Simulation summary

| Compound | Space group | System | Theory | Work function [eV] |
|---|---|---|---|---|
| AuAl | Pnma | (010) surface, 5.3 Å film | r2SCAN+SOC | 4.19 |